Simulation summary

PBEsol + Landauer transport gives Ag at the Σ7 (0001) twist grain boundary in hcp Ru (substituting for Ru, 0.75 solute atoms per nm²) (remark: the same calculation in r2SCAN missed its lab check on pure metals' clean boundaries; may not be converged) a solute-induced increase in specific grain boundary resistance of 0.006 fΩ m², an area-specific resistance of 0.631 fΩ m², a R̄ of 51.4 % and an area-normalised Landauer conductance, G/A of 0.8148 ×10¹⁵ S/m².

r2SCAN + Landauer transport predicts that Si segregated at the fcc Al Σ5 (210)[001] symmetric tilt GB (taking the place of aluminum atoms, 2.8 solute atoms per square nanometre) (remark: this method missed its lab check on pure metals' clean boundaries; may not be converged) has a solute-induced increase in specific grain boundary resistance of -0.004 fΩ m², an area-specific resistance of 0.433 fΩ m², a R̄ of 37.9 % and an area-normalised Landauer conductance, G/A of 0.8766 ×10¹⁵ S/m².

LAK + Landauer transport gives the carbon impurity in the Σ = 5 (001) twist grain boundary of bcc tungsten (interstitial, 1.99 solute atoms/nm²) (remark: the same calculation in r2SCAN missed its lab check on pure metals' clean boundaries; may not be converged) a solute-induced increase in specific grain boundary resistance of -0.11 fΩ m², an area-specific resistance of 2.18 fΩ m², a R̄ of 63.1 % and an area-normalised Landauer conductance, G/A of 0.2887 ×10¹⁵ S/m².

r2SCAN + Landauer transport predicts that Ta on the Al site at the (112)[11̄0] symmetric tilt grain boundary of θ-CuAl₂ (solute concentration per unit boundary area: 1.21 nm⁻²) (remark: this method missed its lab check on pure metals' clean boundaries; may include another fault beside the boundary; a lower structure may exist; may not be converged) has a solute-induced increase in specific grain boundary resistance of 0.301 fΩ m², an area-specific resistance of 0.889 fΩ m², a R̄ of 46.9 % and an area-normalised Landauer conductance, G/A of 0.5279 ×10¹⁵ S/m².

LAK + Landauer transport gives Sn at the Σ5 (001) twist grain boundary in bcc Mo (substituting for Mo, 2.01 solute atoms per nm²) (remark: the same calculation in r2SCAN missed its lab check on pure metals' clean boundaries; may not be converged) a solute-induced increase in specific grain boundary resistance of 0.1 fΩ m², an area-specific resistance of 1.29 fΩ m², a R̄ of 60.7 % and an area-normalised Landauer conductance, G/A of 0.4695 ×10¹⁵ S/m².

LAK + Landauer transport gives Mo substituting for Al at the Σ3 (111)[1-10] symmetric tilt grain boundary in CsCl-type RuAl (3.24 solute atoms per nm²) (remark: the same calculation in r2SCAN missed its lab check on pure metals' clean boundaries; the solute hardly binds there; the solute's site lies off the boundary plane; the functionals differ widely on the added resistance; may not be converged) a solute-induced increase in specific grain boundary resistance of 0.1 fΩ m², an area-specific resistance of 1.63 fΩ m², a R̄ of 69.3 % and an area-normalised Landauer conductance, G/A of 0.4260 ×10¹⁵ S/m².

LDA + Landauer transport predicts that Co substituting for Al at the Σ5 (210)[001] symmetric tilt grain boundary in CsCl-type NiAl (5.45 solute atoms per nm²) (remark: the same calculation in r2SCAN missed its lab check on pure metals' clean boundaries; what a magnetic solute adds depends strongly on the functional; may not be converged) has a solute-induced increase in specific grain boundary resistance of 0.421 fΩ m², an area-specific resistance of 1.19 fΩ m², a R̄ of 55.0 % and an area-normalised Landauer conductance, G/A of 0.4605 ×10¹⁵ S/m².

r2SCAN + Landauer transport gives Mo substituting for Ni at the (101) twin boundary in MnP-type NiSi (1.98 solute atoms per nm²) (remark: this method missed its lab check on pure metals' clean boundaries; a lower structure may exist; the solute changed the boundary's structure; what a magnetic solute adds depends strongly on the functional; the functionals differ on the solute's moment; may not be converged) a solute-induced increase in specific grain boundary resistance of 0.57 fΩ m², an area-specific resistance of 2.24 fΩ m², a R̄ of 58.4 % and an area-normalised Landauer conductance, G/A of 0.2603 ×10¹⁵ S/m².

PBEsol + Landauer transport predicts that Ru at the Al site of the Σ11 (113) symmetric tilt grain boundary about [11̄0] in L1₂ Al₃Sc (solute concentration per unit boundary area: 0.9 nm⁻²) (remark: the same calculation in r2SCAN missed its lab check on pure metals' clean boundaries; the solute hardly binds there; the solute's site lies off the boundary plane; may not be converged) has a solute-induced increase in specific grain boundary resistance of 0 fΩ m², an area-specific resistance of 1.71 fΩ m², a R̄ of 49.6 % and an area-normalised Landauer conductance, G/A of 0.2896 ×10¹⁵ S/m².

PBEsol + Landauer transport gives Si solute at the Σ = 27 (115)[11̄0] symmetrical tilt boundary in face-centred cubic Cu (taking the place of copper atoms, 1.0 solute atoms per square nanometre) (remark: the same calculation in r2SCAN missed its lab check on pure metals' clean boundaries; may depend on the cell's size; may not be converged; the boundary changed form in its last relaxation) a solute-induced increase in specific grain boundary resistance of 0.039 fΩ m², an area-specific resistance of 0.160 fΩ m², a R̄ of 15.4 % and an area-normalised Landauer conductance, G/A of 0.9586 ×10¹⁵ S/m².

PBEsol + Landauer transport gives magnesium at the symmetric [11̄0] tilt boundary Σ3 (112) of fcc iridium (taking the place of iridium atoms, 1.38 solute atoms per square nanometre) (remark: the same calculation in r2SCAN missed its lab check on pure metals' clean boundaries; may not be converged) a solute-induced increase in specific grain boundary resistance of 0.11 fΩ m², an area-specific resistance of 0.673 fΩ m², a R̄ of 57.5 % and an area-normalised Landauer conductance, G/A of 0.8547 ×10¹⁵ S/m².

LAK + Landauer transport gives Co in place of Si at the (131) twin boundary in C54-phase TiSi₂ (solute density 1.37 per nm², axis labels chosen so that a < b < c) (remark: the same calculation in r2SCAN missed its lab check on pure metals' clean boundaries; may not be converged) a solute-induced increase in specific grain boundary resistance of 0.010 fΩ m², an area-specific resistance of 1.92 fΩ m², a R̄ of 54.7 % and an area-normalised Landauer conductance, G/A of 0.2847 ×10¹⁵ S/m².

r2SCAN + Landauer transport predicts that zinc at the symmetric [11̄0] tilt boundary Σ3 (112) of fcc rhodium (taking the place of rhodium atoms, 1.41 solute atoms per square nanometre) (remark: this method missed its lab check on pure metals' clean boundaries; may not be converged) has a solute-induced increase in specific grain boundary resistance of 0.054 fΩ m², an area-specific resistance of 0.421 fΩ m², a R̄ of 49.3 % and an area-normalised Landauer conductance, G/A of 1.171 ×10¹⁵ S/m².